Q: What does DFT-PBEsol give for a (100) slab of orthorhombic Ru5V3 (Pbam) (5.2 Å film)?
A: The surface energy is 3.25 J/m².

Task: estimate the DFT-PBEsol result for the (110) surface of HfTiCu (P4/nmm) (8.6 Å film).
Answer: surface energy 2.13 J/m²

Q: What does r2SCAN+D3(BJ) give for a (010) slab of monoclinic Zn2Fr2Te3 (C2/m) (6.7 Å film) (remark: doubtful: the cell's symmetry or starting geometry may have kept it from a lower structure)?
A: The surface energy is 0.25 J/m².

Task: estimate the vdW-DF-cx result for the (100) surface of Mg2Pd2In3 (C2/m) (13.7 Å film) (remark: doubtful: it includes the strain energy of another functional's geometry).
Answer: surface energy 1.12 J/m²

Q: What does mBEEF give for a (010) slab of orthorhombic Sn2Au3Mg8 (Cmmm) (6.8 Å film) (remark: doubtful: it includes the strain energy of another functional's geometry)?
A: The surface energy is 0.78 J/m².

Task: estimate the PET-MAD-S 1.6 (machine-learned potential) result for a (010) slab of monoclinic Zn5SeTe4 (Cm) (6.4 Å film).
Answer: surface energy 0.38 J/m²

Task: estimate the PET-OMat-S (machine-learned potential) result for the (11-20) surface of MnCo3 (P-6m2) (6.1 Å film).
Answer: surface energy 2.55 J/m²

Q: What does DFT-HSE06 give for the (11-20) surface of Zr3N4 (R-3m) (3.4 Å film)?
A: The surface energy is 1.82 J/m².

Q: What does SevenNet-l3i5 (machine-learned potential) give for a (110) slab of cubic PdPtSc2 (Fm-3m) (6.9 Å film)?
A: The surface energy is 0.79 J/m².

Q: What does r2SCAN+D3(BJ)-ATM give for a (100) slab of tetragonal Al2VTi (I4/mmm) (5.8 Å film) (remark: doubtful: the cells may be in different spin or electronic states, so their differences needn't come from the stated change)?
A: The surface energy is 1.99 J/m².

Q: What does DFT-HSE06 give for a (110) slab of cubic SnZnCa (F-43m) (9.3 Å film) (remark: doubtful: it includes the strain energy of another functional's geometry)?
A: The surface energy is 0.74 J/m².

Task: estimate the PET-MAD-S 1.6 (machine-learned potential) result for a (010) slab of monoclinic Nb6Ti2Zr (C2/m) (4.6 Å film).
Answer: surface energy 2.01 J/m²

Task: estimate the DFT-r2SCAN result for a (11-20) slab of hexagonal GaSrSi (P-6m2) (10.4 Å film).
Answer: surface energy 0.87 J/m²

Q: What does vdW-DF-C09 give for a (110) slab of tetragonal AgYLaMg (P4mm) (10.6 Å film) (remark: doubtful: it includes the strain energy of another functional's geometry)?
A: The surface energy is 1.21 J/m².

Task: estimate the DFT (LDA) result for a (110) slab of cubic CoIrTiSi (F-43m) (8.3 Å film) (remark: not the ground state; doubtful: it includes the strain energy of another functional's geometry).
Answer: surface energy 1.88 J/m²

Q: What does PET-OMat-S (machine-learned potential) give for the (110) surface of Fe3Ni7 (C2/m) (13.4 Å film)?
A: The surface energy is 2.52 J/m².

Q: What does DFT-PBEsol give for a (100) slab of monoclinic Pb6MgS7 (C2/m) (12.9 Å film)?
A: The surface energy is 0.30 J/m².

Task: estimate the PET-MAD-S 1.6 (machine-learned potential) result for a (010) slab of orthorhombic In2Ba3Ge2 (Immm) (10.1 Å film).
Answer: surface energy 0.69 J/m²

Task: estimate the rev-vdW-DF2 result for a (010) slab of monoclinic Pb5STe4 (C2/m) (4.5 Å film) (remark: doubtful: it includes the strain energy of another functional's geometry).
Answer: surface energy 0.33 J/m²

Q: What does DFT-PBEsol give for a (0001) slab of trigonal SnGa2Mn2 (P-3m1) (5.0 Å film)?
A: The surface energy is 1.48 J/m².

Task: estimate the DFT-PBEsol result for a (100) slab of tetragonal Co2LaSiP (I4mm) (7.9 Å film).
Answer: surface energy 1.53 J/m²

Task: estimate the PBEsol+D3(BJ) result for a (001) slab of tetragonal SrH4N2 (I4_1/amd) (5.5 Å film) (remark: doubtful: it includes the strain energy of another functional's geometry).
Answer: surface energy 0.56 J/m²

Task: estimate the DFT-PBEsol result for a (110) slab of tetragonal NiWTi2 (P4/mmm) (6.6 Å film).
Answer: surface energy 2.55 J/m²

Q: What does DFT-HSE06 give for a (110) slab of cubic MoV (Fd-3m) (4.3 Å film) (remark: doubtful: it includes the strain energy of another functional's geometry)?
A: The surface energy is 3.09 J/m².